Q: What does r²SCAN give for Li2PdSn in F-43m?
A: The formation energy is -0.59 eV/atom.